Simulation summary

PBE0-D3(BJ)//ωB97X-D3(BJ) gives dissociative electron attachment to gas-phase MoH(CO)4 producing MoH(CO)3⁻ and CO (remark: not checked against measurements) a 0 K thermochemical threshold energy of -1.29 eV.
HSE06 on r²SCAN geometries gives a Ga atom (bonded to 4 O at 1.80 to 1.88 Å) (the lower in coupling of 2 such) in a-InGaZnO (In:Ga:Zn = 2:2:1) (defect-free, quenched sample 6) (remark: such values missed their lab check; a learned potential made the glass) a nuclear quadrupole coupling constant C_Q of ⁷¹Ga of 15.6 MHz.
HSE06 on r²SCAN geometries predicts that an O atom (neighbours Zn at 1.96 Å (which has 4 O), In at 2.18 Å (4 O), In at 2.19 Å (3 O), In at 2.22 Å (5 O); 3.36 Å from the defect) at an O vacancy holding one H (charge 0; as H on metal; the missing O was bonded to 2 In and 1 Zn; nearest metals In at 1.9 Å, In at 2.2 Å, Zn at 2.4 Å, Ga at 3.4 Å and Ga at 3.6 Å) in am-InGaZnO4 (remark: a learned potential made the glass; it may ionize in a larger cell; this form is never the stable one in HSE06) has a site-projected s spin magnetisation (PAW sphere) of 0.012 electrons and a p component of the local spin magnetization in the PAW sphere of 0.060 electrons.
RPBE//r²SCAN+rVV10 gives (dimethylamino)dimethyl(octyl)silane adsorbed on bare copper(111) (1.48 nm² cell) (remark: not checked against measurements; crowded by its periodic images) an energy of molecular adsorption, with negative values meaning bound of 1.30 eV.